DFT results

At the r²SCAN level, a-Hf0.8Si0.2O1.45N0.36/4H-SiC (remark: a learned potential made the glass) shows a ρ (insulator) of 7.670 g cm⁻³ and an ε_inf (insulator) of 4.077.
According to r²SCAN, a-SiZnO3/InGaAs2 (remark: a learned potential made the glass; this method failed its lab check) has a ρ (insulator) of 3.373 g cm⁻³ and an ε_inf (insulator) of 2.612.
According to r²SCAN, a-Tm2Zr2O7/4H-SiC (remark: a learned potential made the glass) has a ρ (insulator) of 7.180 g cm⁻³ and an ε_inf (insulator) of 4.169.
According to r²SCAN, a-Ga2Si2O7/Si (remark: a learned potential made the glass; this method failed its lab check) has a ρ (insulator) of 3.171 g cm⁻³ and an ε_inf (insulator) of 2.478.
At the r²SCAN level, a-Si0.7Zn0.3O1.7/1L WS2 (remark: a learned potential made the glass; this method failed its lab check) shows a ρ (insulator) of 2.815 g cm⁻³ and an ε_inf (insulator) of 2.365.
According to r²SCAN, a-Dy2Si2O7/GaN (remark: a learned potential made the glass) has a ρ (insulator) of 5.435 g cm⁻³ and an ε_inf (insulator) of 2.987.
According to r²SCAN, a-Hf0.9Ta0.1O1.49N0.37/GaN (remark: a learned potential made the glass) has a ρ (insulator) of 9.158 g cm⁻³ and an ε_inf (insulator) of 4.715.
At the r²SCAN level, a-Zr0.7Er0.3O1.85/4H-SiC (remark: a learned potential made the glass) shows a ρ (insulator) of 6.297 g cm⁻³ and an ε_inf (insulator) of 4.297.
According to r²SCAN, a-Si0.8Nb0.2O2.1/4H-SiC (remark: a learned potential made the glass) has a ρ (insulator) of 2.675 g cm⁻³ and an ε_inf (insulator) of 2.501.
According to r²SCAN, a-Ge2Y2O7/Si (remark: a learned potential made the glass; this method failed its lab check) has a ρ (insulator) of 4.584 g cm⁻³ and an ε_inf (insulator) of 3.280.
At the r²SCAN level, a-Y0.7Hf0.3O1.65/GaN (remark: a learned potential made the glass) shows a ρ (insulator) of 6.250 g cm⁻³ and an ε_inf (insulator) of 3.894.
According to r²SCAN, a-Y2O3/1L MoTe2 (remark: a learned potential made the glass; this method failed its lab check) has a ρ (insulator) of 4.997 g cm⁻³ and an ε_inf (insulator) of 3.810.
At the r²SCAN level, a-Si0.8Sm0.2O1.9/4H-SiC (remark: a learned potential made the glass) shows a ρ (insulator) of 3.104 g cm⁻³ and an ε_inf (insulator) of 2.392.
According to r²SCAN, amorphous Si0.6Hf0.4O2 on InGaAs2 (remark: a learned potential made the glass; this method failed its lab check) has a ρ (insulator) of 4.301 g cm⁻³ and an ε_inf (insulator) of 2.578.
According to r²SCAN, amorphous MgSrO2 on monolayer WSe2 (remark: a learned potential made the glass; this method failed its lab check) has a ρ (insulator) of 3.736 g cm⁻³ and an ε_inf (insulator) of 3.114.
At the r²SCAN level, a-Ta2Zr2O9/InAlAs2 (remark: a learned potential made the glass; this method failed its lab check) shows a ρ (insulator) of 6.254 g cm⁻³ and an ε_inf (insulator) of 4.120.
According to r²SCAN, amorphous Hf0.8Ba0.2O1.8 on InP (remark: a learned potential made the glass; this method failed its lab check) has a ρ (insulator) of 7.847 g cm⁻³ and an ε_inf (insulator) of 3.742.
According to r²SCAN, amorphous Y0.8Zr0.2O1.6 on Si (remark: a learned potential made the glass; this method failed its lab check) has a ρ (insulator) of 5.006 g cm⁻³ and an ε_inf (insulator) of 3.880.
According to r²SCAN, a-Hf0.8Mg0.2O1.8/GaN (remark: a learned potential made the glass) has a ρ (insulator) of 8.253 g cm⁻³ and an ε_inf (insulator) of 3.931.
At the r²SCAN level, a-HoYO3/4H-SiC (remark: a learned potential made the glass) shows a ρ (insulator) of 6.787 g cm⁻³ and an ε_inf (insulator) of 3.820.
At the r²SCAN level, amorphous Hf0.6La0.4O1.8 on monolayer WSe2 (remark: a learned potential made the glass; this method failed its lab check) shows a ρ (insulator) of 7.774 g cm⁻³ and an ε_inf (insulator) of 4.109.
At the r²SCAN level, a-SiO1.22N0.52/1L MoSe2 (remark: a learned potential made the glass; this method failed its lab check) shows a ρ (insulator) of 2.412 g cm⁻³ and an ε_inf (insulator) of 2.592.
According to r²SCAN, a-La0.6Ca0.4O1.3/GaN (remark: a learned potential made the glass) has a ρ (insulator) of 4.748 g cm⁻³ and an ε_inf (insulator) of 3.702.
At the r²SCAN level, a-Ta0.6Al0.4O2.1/Si (remark: a learned potential made the glass; this method failed its lab check) shows a ρ (insulator) of 5.587 g cm⁻³ and an ε_inf (insulator) of 3.299.